Calculated properties

Ti in an interstitial position in cubic Y2O3 (using elemental reference phases for the atomic chemical potentials) was studied in r²SCAN with HSE06 band edges (remark: a lower state may be missing; an unsure finite-size correction; not checked against measurements), where its ΔH_f (E_F = E_VBM + E_g/2) equals 0.35 eV and its stable charge state q at midgap E_F equals 3 e.
C in an interstitial position in B-Ta2O5 (growth conditions chosen to minimise the dopant's formation energy, C chemical potential 0 eV referenced to the element) was studied in r²SCAN with HSE06 band edges (remark: a lower state may be missing; not checked against measurements), where its ΔH_f (E_F = E_VBM + E_g/2) equals 0.56 eV.
A substitutional Br impurity at the As site in AlAs (using elemental reference phases for the atomic chemical potentials) was studied in rev-vdW-DF2 with HSE06 band edges (remark: not checked against measurements), where its ΔH_f (E_F = E_VBM + E_g/2) equals 1.28 eV and its stable charge state q at midgap E_F equals 2 e.
Within rev-vdW-DF2 with HSE06 band edges, a substitutional Na impurity at the Hf site in monoclinic HfZrO4 (space group P2_1) (ordered alloy, chemical potentials referenced to the elemental phases) (remark: not checked against measurements) is found to have a ΔH_f (E_F = E_VBM + E_g/2) of 6.61 eV and a stable charge state q at midgap E_F of -3 e.
Within r²SCAN with HSE06 band edges, a substitutional Cu impurity at the Ti site in anatase TiO2 (using elemental reference phases for the atomic chemical potentials) (remark: not checked against measurements) is found to have a ΔH_f (E_F = E_VBM + E_g/2) of 9.49 eV and a stable charge state q at midgap E_F of -1 e.
Within hybrid DFT (HSE06), Sn on W's site in 2H-WS2 (space group P63/mmc) (with the pure elements as reservoirs) (remark: a hybrid suits this metal reservoir poorly; not checked against measurements) is found to have a ΔH_f (E_F = E_VBM + E_g/2) of 5.19 eV, a stable charge state q at midgap E_F of -1 e, a formation energy E_f of the defect with charge -1 for a Fermi level at the top of the valence band of 5.99 eV and a formation energy E_f of the defect with charge -2 for a Fermi level at the top of the valence band of 7.06 eV.
Te on Sb's site in zinc-blende GaSb (space group F-43m) (with the pure elements as reservoirs) was studied in hybrid DFT (HSE06) (remark: an unsure finite-size correction; not checked against measurements), where its ΔH_f (E_F = E_VBM + E_g/2) equals 0.07 eV, its stable charge state q at midgap E_F equals 1 e and its formation energy E_f of the defect with charge +1 for a Fermi level at the top of the valence band equals -0.37 eV.
Within r²SCAN with HSE06 band edges, As on O's site in tetragonal BaTiO3 (space group P4mm) (on the 1b site with 2 Ti neighbours at a mean 2.05 Å, in the growth that favours it most, with chemical potentials relative to the elements of -0.18 eV for As and -4.18 eV for O) (remark: the perfect host is probably unstable at 0 K; not checked against measurements) is found to have a ΔH_f (E_F = E_VBM + E_g/2) of 2.38 eV.